Simulation summary

When CuSrAsH (space group P4/nmm, #129) is calculated with r²SCAN+rVV10, the elastic shear modulus is 32 GPa and the modulus of elasticity is 80 GPa.
When zinc nickel oxide (ZnNi₄O₅) (space group I4/m, #87) is calculated with r²SCAN+U, the elastic shear modulus is 101 GPa and the modulus of elasticity is 260 GPa.
When AlIn₂Li₂Ge₂As (space group Cmc2₁, #36) is calculated with r2SCAN, the elastic shear modulus is 33 GPa and the modulus of elasticity is 82 GPa.
We ran r2SCAN on magnesium telluride (MgTe₉) (space group C2, #5) and found that its elastic shear modulus is 12 GPa and its modulus of elasticity is 31 GPa.
When Hf3SiO8 (space group P-43m) is calculated with r2SCAN, the elastic shear modulus is 99 GPa and the modulus of elasticity is 263 GPa.
We ran r2SCAN on ZnTi2N3 (space group C2/m) and found that its elastic shear modulus is 143 GPa and its modulus of elasticity is 363 GPa.
When palladium gallium oxide (Pd₂Ga₂O₇) (space group P2/m, #10) is calculated with r2SCAN, the elastic shear modulus is 73 GPa and the modulus of elasticity is 189 GPa.
When SnBi2Sb2 (space group P-3m1) is calculated with r2SCAN, the elastic shear modulus is 19 GPa and the modulus of elasticity is 47 GPa.
We ran PBEsol on aluminum chromium zirconium nitride (AlCrZr₁₂N₁₆) (space group P4/mmm, #123) and found that its elastic shear modulus is 166 GPa and its modulus of elasticity is 408 GPa.
When lanthanum indium tungsten oxide (LaInW₂O₈) (space group I-4, #82) is calculated with r2SCAN, the elastic shear modulus is 24 GPa and the modulus of elasticity is 65 GPa.
We ran r2SCAN on Al₂SiO₅ (space group R32, #155) and found that its elastic shear modulus is 98 GPa and its modulus of elasticity is 251 GPa. In experiments on Al2SiO5 (sillimanite, Pnma), the shear modulus is 95.1 GPa (single crystal, Voigt average of single-crystal stiffnesses, Brillouin scattering) and the Young's modulus is 236 GPa (single crystal, isotropic average).
We ran r²SCAN+U on Na2AgCu3O6 (space group C2/m) and found that its elastic shear modulus is 29 GPa and its modulus of elasticity is 77 GPa.
We ran r2SCAN on LiCu3Ge2O6 (space group R-3c) and found that its elastic shear modulus is 69 GPa and its modulus of elasticity is 180 GPa.
We ran r²SCAN+rVV10 on Cd₂HgSeS₂ (space group Imm2, #44) and found that its elastic shear modulus is 14 GPa and its modulus of elasticity is 40 GPa.
We ran r2SCAN on ZnAl2SnN4 (space group I-4) and found that its elastic shear modulus is 99 GPa and its modulus of elasticity is 252 GPa.
We ran r2SCAN on calcium lanthanum titanium nitride (Ca₃LaTi₄N₈) (space group Cmm2, #35) and found that its elastic shear modulus is 73 GPa and its modulus of elasticity is 187 GPa.
We ran r2SCAN on Al₃Mn₃Si₂N₈ (space group P3m1, #156) and found that its elastic shear modulus is 102 GPa and its modulus of elasticity is 259 GPa.
We ran r2SCAN on rubidium potassium tungsten oxide (Rb₆K₆WO₆) (space group R-3, #148) and found that its elastic shear modulus is 2 GPa and its modulus of elasticity is 6 GPa.
When niobium indium sulfide (NbIn₄S₂) (space group P-3m1, #164) is calculated with r²SCAN+rVV10, the elastic shear modulus is 14 GPa and the modulus of elasticity is 38 GPa.
When germanium dibromide (space group P2₁/m, #11) is calculated with r²SCAN+rVV10, the elastic shear modulus is 7 GPa and the modulus of elasticity is 16 GPa.
We ran r²SCAN+U on wulfenite (PbMoO4) (space group I41/a) and found that its elastic shear modulus is 26 GPa and its modulus of elasticity is 70 GPa. When it is measured, the shear modulus is 24 GPa and the Young's modulus is 66 GPa.
We ran r²SCAN+rVV10 on ZnSrSiS₄ (space group P3₁, #144) and found that its elastic shear modulus is 27 GPa and its modulus of elasticity is 67 GPa.
We ran r2SCAN on sodium copper oxide (NaCu₂O₃) (space group Pmmn, #59) and found that its elastic shear modulus is 24 GPa and its modulus of elasticity is 62 GPa.
We ran r2SCAN on Ta₄C₃SCl (space group R3m, #160) and found that its elastic shear modulus is 57 GPa and its modulus of elasticity is 141 GPa.